We ran r²SCAN ΔSCF on r²SCAN+rVV10 geometries on a surface Ru atom (bonded to 2 H and 9 Ru; level with the adsorbate-free surface's top heavy atom; one of 3 alike) beside reacted Ta(NtBu)(NEt2)3 (turned into C16H40N4Ta (with H from the slab, with no bond to the surface)) on Ru(0001) surface with a monolayer of hydrogen adsorbed at fcc hollow sites (adsorbate coverage of 0.63 per nm²) (remark: its lab check passed, but had no case like this; other products may be lower) and found that its Ru 3d5/2 BE (vs. E$_F$, one-point calibration to experiment) is 279.71 eV, its XPS chemical shift of Ru 3d5/2 from the substrate component is -0.28 eV, its initial-state contribution to the substrate-referenced ruthenium 3d5/2 binding-energy shift is -0.20 eV and its relaxation contribution to the Ru 3d5/2 chemical shift with respect to the substrate peak is -0.08 eV.